{"formula": "SnGeO4", "sg": "C2/m, no. 12", "xc": "DFT-LDA", "theoretical direct band gap [eV]": 2.268}
{"formula": "ScTe4", "case": "(100)-oriented film, thickness ≈ 13 Å", "xc": "HSE12s+SOC", "theoretical direct band gap [eV]": 0.772}
{"formula": "InPS2Se2(100) surface", "sg": "C2, no. 5", "case": "slab thickness = 14.7 Å", "xc": "HSE12s", "theoretical direct band gap [eV]": 2.629}
{"formula": "AgCsBr2", "case": "(100)-oriented film, thickness ≈ 10 Å", "xc": "HSEsol", "theoretical direct band gap [eV]": 3.693}
{"formula": "ilmenite-type ZnGeO3(10-11) surface", "sg": "R-3, no. 148", "case": "slab thickness = 8.2 Å", "xc": "DFT-LDA", "theoretical direct band gap [eV]": 1.819}
{"formula": "GaInSSe2", "sg": "R3m, no. 160", "case": "freestanding sheet, layer number N = 1", "xc": "HSEsol", "theoretical direct band gap [eV]": 1.296}
{"formula": "Li2FrAs", "case": "(010)-oriented film, ~14 Å thick, indexed on the ordered crystal's axes, outermost Li replaced by Ag", "xc": "HSE", "theoretical direct band gap [eV]": 1.047}
{"formula": "RaCd2P2", "sg": "P-3m1", "case": "(11-20) surface, 11.0 Å film", "xc": "N12-SX", "theoretical direct band gap [eV]": 1.191}
{"formula": "Cd3S2Se", "sg": "Fdd2", "case": "(010) surface, 12.5 Å film", "xc": "HSE", "theoretical direct band gap [eV]": 2.306}
{"formula": "Sn2Pb3Se5(001) surface", "sg": "Immm, no. 71", "case": "slab thickness = 10.7 Å", "xc": "r²SCAN", "theoretical direct band gap [eV]": 0.259}
{"formula": "CaLaCuTe3", "sg": "P21/m", "case": "(010) surface, 6.4 Å film", "xc": "HSE03", "theoretical direct band gap [eV]": 0.933}
{"formula": "BaCuBi", "sg": "P-6m2", "case": "(11-20) surface, 4.6 Å film", "xc": "HISS", "theoretical direct band gap [eV]": 1.026}